{"formula": "Mg2SnSiN4", "sg": "P222_1, no. 17", "case": "V_Si⁰, supercell of 32 atoms", "xc": "HSE06", "theoretical energy separation between the highest filled and lowest empty states [eV]": 1.254, "largest local spin magnetic moment μ_spin [μB]": 0.729}
{"formula": "Cs2HgSnTe4", "sg": "I-42m, no. 121", "xc": "PBEsol", "harmonic mean of the directional hole effective masses [mₑ]": 0.477, "VRH shear modulus G [GPa]": 7.52, "E_Hill [GPa]": 19.55, "c11 [GPa]": 27.58, "c12 [GPa]": 10.44}
{"formula": "SrCuP(11-20) surface", "sg": "P-6m2, no. 187", "case": "18.2 Å thick film", "xc": "HSE06", "remark": "doubtful", "theoretical bandgap [eV]": 0.3}
{"formula": "In2CrTeO8", "sg": "Cmmm, no. 65", "xc": "HSE06", "theoretical bandgap [eV]": 2.0}
{"formula": "Mg2Pt9Ag", "sg": "P4/mmm, no. 123", "case": "Li_Mg, sublattice concentration 1/4", "xc": "PBEsol", "energy of substitution [eV]": 0.8}
{"formula": "Sc2MoAl3", "sg": "R-3m, no. 166", "xc": "r²SCAN", "density of states within about 0.4 eV of the Fermi energy [states/eV per atom]": 0.667}
{"formula": "Pd5Au2Zn2", "sg": "C2/m", "case": "neutral Pd vacancy (next to 2 Au, 6 Pd and 4 Zn), 36-atom cell, from the pure elements", "xc": "r2SCAN+SOC", "remark": "doubtful: it includes the strain energy of another functional's geometry", "E_form [eV]": 1.0}
{"formula": "TiIrSi", "sg": "P31m, no. 157", "xc": "r²SCAN", "cell parameter a [Å]": 6.274, "c [Å]": 3.809}
{"formula": "V2Ni13", "sg": "P-1, no. 2", "xc": "r²SCAN", "density of states within about 0.4 eV of the Fermi energy [states/eV per atom]": 1.260}
{"formula": "ordered BeCl1.5I0.5", "sg": "Cm, no. 8", "case": "V_Cl⁰ (site 1 of 3), supercell of 36 atoms", "xc": "HSE06+D3", "avg. 1NN radial relaxation around the defect (+ outward, − inward) [Å]": 0.066, "maximum host-atom displacement [Å]": 0.322}
{"formula": "Ag2GaBO4", "sg": "I-4, no. 82", "xc": "DD-r2SCANH", "theoretical largest E_g near the Fermi energy [eV]": 2.844, "theoretical energy separation between the highest filled and lowest empty states [eV]": 2.844}
{"formula": "CuCr5Se8", "sg": "I-4m2, no. 119", "case": "Co_Cr (4-fold site), sublattice concentration 1/10", "xc": "HSE06", "energy of substitution [eV]": -0.1}
{"formula": "BaCuSn", "sg": "P-6m2, no. 187", "case": "Ag_Cu, sublattice concentration 1/8", "xc": "r²SCAN", "energy of substitution [eV]": -0.3}
{"formula": "ZrFeCo4", "sg": "F-43m, no. 216", "xc": "r²SCAN", "cell parameter a [Å]": 6.731, "ρ [g/cc]": 8.337, "average distance from each atom to its closest neighbor [Å]": 2.513, "average distance between Fe and its 16 nearest neighbours [Å]": 2.821}
{"formula": "TaVNi6", "sg": "Pmm2", "xc": "PBEsol", "mean atomic volume [Å³/atom]": 11}
{"formula": "La2Co3CuAs4", "sg": "P-4m2", "case": "Al substituting for As (site 2 of 3), 25% Al", "xc": "LDA", "density of states within about 0.4 eV of the Fermi energy [states/eV per atom]": 0.793, "spin polarisation in the vicinity of the Fermi level [%]": -16.95, "total spin magnetic moment of the cell [μB]": 0.866, "largest local spin magnetic moment μ_spin [μB]": 0.767}
{"formula": "CuAlSTe", "sg": "Cc", "case": "Se substituting for Te, 1 in 10", "xc": "PBEsol", "theoretical largest E_g near the Fermi energy [eV]": 1.267, "theoretical energy separation between the highest filled and lowest empty states [eV]": 1.267}
{"formula": "Pt3AgCu8", "case": "(001) film, film thickness ~13 Å, {111}-oriented with respect to the parent cubic axes, Co in place of the outermost Cu", "xc": "HSE06", "remark": "doubtful: the cells may differ in a second way, such as a distortion that only some of them made, so their differences needn't come from the stated change", "density of states within about 0.2 eV of the Fermi energy [states/eV per atom]": 0.298}
{"formula": "Mo12IrNiAl2", "sg": "Pmm2, no. 25", "xc": "HSE06", "remark": "doubtful: the average over energy may be far from the value at the Fermi level itself, and can even change the other way", "density of states within about 0.4 eV of the Fermi energy [states/eV per atom]": 0.615}
{"formula": "Y2NiGe(010) surface", "sg": "P2_1/m, no. 11", "case": "8.2 Å thick film", "xc": "r²SCAN", "surface formation energy [J m⁻²]": 1.4}
{"formula": "Zr2Pd4ZnAl", "sg": "P-3m1, no. 164", "case": "In_Pd (next to 4 Pd, 3 Zn and 4 Zr), sublattice concentration 1/16", "xc": "r²SCAN", "density of states within about 0.4 eV of the Fermi energy [states/eV per atom]": 0.530}
{"formula": "LaAuCuGa2", "sg": "P4/nmm, no. 129", "xc": "HSE06", "remark": "doubtful: it includes the strain energy of another functional's geometry", "formation energy [eV atom⁻¹]": -0.6}
{"formula": "Sr3NbFe2O9", "sg": "P-3m1, no. 164", "case": "O_i⁰, 45-atom host supercell, chemical potentials taken from the elemental phases", "xc": "HSE06", "remark": "doubtful: it includes the strain energy of another functional's geometry", "E_form [eV]": 1.6}
{"formula": "Pb8Sn2SeS5Te4", "sg": "Amm2, no. 38", "xc": "r²SCAN", "harmonic mean of the directional hole effective masses [mₑ]": 0.211}